DFT results

* molybdenum [Im-3m], C-H interstitial pair, supercell size: 108 sites: r²SCAN (remark: not checked against measurements; the interaction reaches far, so further shells and periodic images may matter; only an order of magnitude, with no vibrational entropy) log₁₀ K_eq for the pairing reaction X + Y ⇌ XY at 100 °C (dilute limit, concentrations normalized per host atom) 1.8, log₁₀ K_eq for the pairing reaction X + Y ⇌ XY at 400 °C (dilute limit, concentrations normalized per host atom) 1.3